First-principles data

formula  space group  functional  R(450 nm) [%]  R(550 nm) [%]  R(633 nm) [%]  R(650 nm) [%]
Au8AlGe2  Immm  r²SCAN  66  70  69  70
AsP  C2/m  r2SCAN+rVV10  36  34  35  35
tetragonal AgHfZn  P4/nmm, #129  r²SCAN  63  60  56  57
monoclinic Ag8GaMg2  C2/m, #12  r²SCAN  68  74  84  85
rhombohedral Nb4Ni6Ta3  R-3m, #166  r²SCAN  57  58  58  60
Mg2TaPd8  C2/m  r²SCAN  62  59  59  58
hexagonal AgLaSn  P63mc, #186  r²SCAN  54  50  55  56
tetragonal Au2La  I41/amd, #141  r²SCAN  45  51  52  51
rhombohedral Au4BaCaSn2  R-3m, #166  r²SCAN  62  66  70  69
Ti2Pd9Te  P4/mmm  r²SCAN  58  63  62  61
CoPdGe4  R-3m  r²SCAN  51  49  55  57
orthorhombic InPSr  Pnma, #62  r2SCAN+rVV10  41  41  37  36
tetragonal BCuInIr2  P4/mmm, #123  r²SCAN  38  43  44  44
tetragonal Ag3AlAu12  P4/mmm, #123  r²SCAN  46  72  89  89
tetragonal Ga2InLa3  P4/mmm, #123  r²SCAN  60  63  58  58
cubic AlFeGaNi  F-43m, #216  r²SCAN  39  57  60  60
orthorhombic Pd5Pt6Zr  Immm, #71  r²SCAN  63  65  66  67
tetragonal Se2Zr3  I4/mmm, #139  r2SCAN+rVV10  33  40  42  43
monoclinic N3S2SeY6  C2/m, #12  r²SCAN  12  21  45  48
tetragonal Al4Au3Ba2Pd  P-4m2, #115  r²SCAN  58  64  67  67
La2In8Al  P4/mmm  r²SCAN  65  71  74  74
tetragonal Al8Fe4Lu  I4/mmm, #139  r²SCAN  47  47  52  52
Fe3Al  Immm  r²SCAN  49  55  55  55
rhombohedral Al4Ir2NiY  R-3m, #166  r²SCAN  44  53  50  51